## Sc3ZrGe2C2 (P3m1, no. 156)
r2SCAN meta-GGA results
11 component of the elastic stiffness tensor in Voigt notation: 230 GPa
12 component of the elastic stiffness tensor in Voigt notation: 66.6 GPa
13 component of the elastic stiffness tensor in Voigt notation: 61.6 GPa
33 component of the elastic stiffness tensor in Voigt notation: 240 GPa
44 component of the elastic stiffness tensor in Voigt notation: 81.4 GPa
14 component of the elastic stiffness tensor in Voigt notation: -4.5 GPa

## K3Cu2HP4O14 (P-1, no. 2)
r²SCAN+U results
average volume per atom: 13 Å^3/atom

## Fe3C (P6_322, no. 182)
r2SCAN meta-GGA results
EFG Vzz (Fe): -3.53 ×10²¹ V/m²
Fe quadrupolar asymmetry parameter ηQ: 0.95
EFG Vzz (C): 0.19 ×10²¹ V/m²
C quadrupolar asymmetry parameter ηQ: 0.00

## CuIn4AlSe8 (P-42m)
r²SCAN+rVV10 results
11 component of the elastic stiffness tensor in Voigt notation: 53.5 GPa
12 component of the elastic stiffness tensor in Voigt notation: 30.0 GPa
13 component of the elastic stiffness tensor in Voigt notation: 30.7 GPa
33 component of the elastic stiffness tensor in Voigt notation: 52.4 GPa
44 component of the elastic stiffness tensor in Voigt notation: 26.9 GPa
66 component of the elastic stiffness tensor in Voigt notation: 28.6 GPa

## Fe2Pd3Ag (P4/mmm, no. 123)
r2SCAN meta-GGA results
EFG Vzz (Fe): 3.02 ×10²¹ V/m²
Fe quadrupolar asymmetry parameter ηQ: 0.00
EFG Vzz (Ag): -0.71 ×10²¹ V/m²
Ag quadrupolar asymmetry parameter ηQ: 0.00

## C6H4O2NCl (P-1, no. 2)
r²SCAN+rVV10 results
me* (32° from [011]): 1.2 m_e
me* (16° from [01−1]): 3.0 m_e
electron mass 4° off the a-axis: 13 m_e

## C11H10Cl2N2O9 (P2_12_12, no. 18)
r²SCAN+rVV10 shifted to the HSE06 gap results
RI at 589 nm (along a): 1.75
refractive index n along [010] at λ = 589 nm: 1.72
n (E ∥ c, λ = 589 nm): 1.78

## MgCd2Cl6 (C2/m, no. 12)
r²SCAN + SOC results
SOC-induced valence-band spin splitting: 0.00 meV
linear spin-splitting coefficient for holes: 0.00 eV Å
CB spin splitting: 0.00 meV
spin-splitting coefficient αCB: 0.00 eV Å

## Y2CuAs (Amm2, no. 38)
r2SCAN meta-GGA results
average volume per atom: 22 Å^3/atom

## LiLa2HO3 (Immm, no. 71)
r2SCAN meta-GGA results
non-SOC r2SCAN band gap: 2.36 eV

## CaFe4(PO4)4 (P-1, no. 2)
r²SCAN+U results
net magnetization: 0.0 Bohr magnetons per atom

## ZrRh5Zn2 (I4/mmm)
r2SCAN meta-GGA results
minimum Rh–Zn interatomic distance: 2.60 Å
dNN(Rh–Rh): 2.75 Å
minimum Zr–Rh interatomic distance: 2.75 Å

## Cs2PbBr2F2 (I4/mmm, no. 139)
r²SCAN+rVV10 results
hull distance: 40 meV atom⁻¹
cohesive energy: 3.59 eV atom⁻¹
volumetric mass density: 5.22 g/cc
energy of formation including the spin-orbit interaction: -2.200 eV atom⁻¹

## Sn6Te3Se2S (C2/m, no. 12)
r²SCAN+rVV10 results
46 component of the elastic stiffness tensor in Voigt notation: 21.7 GPa

## CoNiRh (P2_1/m, no. 11)
r2SCAN meta-GGA results
average Bader volume per Co atom: 10.7 Å³
average Bader volume per Ni atom: 10.8 Å³
average Bader volume per Rh atom: 14.4 Å³

## BaRh (R-3m, no. 166)
r²SCAN+rVV10 results
unscreened plasma frequency: 2.50 eV
root-mean-square Fermi velocity: 2.80 ×10⁵ m/s
bulk resistivity × electron mean free path: 26.3 ×10⁻¹⁶ Ω m²
smallest principal plasma frequency: 1.46 eV
maximum Drude plasma frequency: 2.88 eV
ρ × λ (best axis): 19.0 ×10⁻¹⁶ Ω m²

## K3AcSb2Se6 (C2/m, no. 12)
r²SCAN+rVV10 results
EFG Vzz (Ac): 13.6 ×10²¹ V/m²
Ac quadrupolar asymmetry parameter ηQ: 0.00
EFG Vzz (Sb): -1.12 ×10²¹ V/m²
Sb quadrupolar asymmetry parameter ηQ: 0.05
unsigned quadrupole coupling constant (QCC) of Sb: 14.7 MHz
highest zero-field quadrupole resonance frequency of the Sb nuclei: 4.40 MHz

## La2Pd3AuGa4 (P-4m2, no. 115)
r2SCAN meta-GGA results
maximum ρλ over the transport axes: 26.7 ×10⁻¹⁶ Ω m²

## C12H12AgN3O3S (P-1)
r²SCAN+rVV10 results
⟨q_Bader⟩(Ag): 0.58 e
⟨q_Bader⟩(C): 0.15 e
⟨q_Bader⟩(O): -0.58 e
⟨q_Bader⟩(N): -0.59 e
⟨q_Bader⟩(H): 0.09 e
⟨q_Bader⟩(S): 0.02 e

## V6Mo5Al (Immm, no. 71)
r2SCAN meta-GGA results
absorptive part of the interband relative permittivity at 0.5 eV: 94
absorptive part of the interband relative permittivity at 0.75 eV: 89
absorptive part of the interband relative permittivity at 1 eV: 70
absorptive part of the interband relative permittivity at 1.25 eV: 56
absorptive part of the interband relative permittivity at 1.5 eV: 43
absorptive part of the interband relative permittivity at 2 eV: 29

## Hg2AsCl2 (C2/m)
r²SCAN+rVV10 results
calculated minimum direct energy gap: 1.98 eV
calculated SOC-corrected band gap: 1.68 eV

## AgCrMo2O8 (P-3m1)
r²SCAN+U results
electron density-of-states effective mass: 3.4 m_e
effective density of states for electrons at T = 300 K: 1.5e+20 cm^-3
splitting between the lowest CB and the next like-spin CB: 0.00 eV
valence-band hole effective mass: 4.6 m_e
DOS effective mass m*_DOS (holes): 5.6 m_e
effective density of states in the valence band at 300 K: 3.3e+20 cm^-3

## FeInVF6 (C2, no. 5)
HSE06 hybrid DFT results
calculated bandgap: 2.5 eV

## V5Al8 (Fmm2, no. 42)
r2SCAN meta-GGA results
3d-projected electron count per V site in the occupied bands: 4.0
occupied V 3d band centre relative to EF: -1.51 eV
3p-projected electron count per Al site in the occupied bands: 2.3
occupied Al 3p band centre relative to EF: -3.50 eV

## FeSO4·2H2O (Pccn, no. 56)
r²SCAN+U results
⟨q_Bader⟩(Fe): 1.59 e
⟨q_Bader⟩(H): 0.63 e
⟨q_Bader⟩(S): 4.08 e
⟨q_Bader⟩(O): -1.37 e

## Cu6FeGeSe8 (F-43m, no. 216)
r2SCAN meta-GGA results
bulk modulus: 72 GPa

## La3Pd3Zn (Cmcm, no. 63)
r2SCAN meta-GGA results
maximum ρλ over the transport axes: 31.0 ×10⁻¹⁶ Ω m²

## V6InSb (Pm-3, no. 200)
r2SCAN meta-GGA results
magnitude of ms(V) with SOC: 1.50 Bohr magnetons

## Ca2Rh2Zn15 (R-3m)
r2SCAN meta-GGA results
⟨q_Bader⟩(Ca): 1.38 e
⟨q_Bader⟩(Rh): -0.69 e
⟨q_Bader⟩(Zn): -0.09 e

## Pb2MgCl6 (P4_2/mnm, no. 136)
r²SCAN+rVV10 results
valence-band separation Ev1 − Ev2: 0.10 eV

## Ba4Pt3O9 (P1, no. 1)
r²SCAN + SOC results
SOC-induced valence-band spin splitting: 14 meV
linear spin-splitting coefficient for holes: 0.08 eV Å
CB spin splitting: 0.00 meV
spin-splitting coefficient αCB: 0.09 eV Å

## K2Rh2GeO6 (C2/m, no. 12)
HSE06 hybrid DFT results
calculated minimum direct energy gap: 3.92 eV
calculated SOC-corrected band gap: 3.87 eV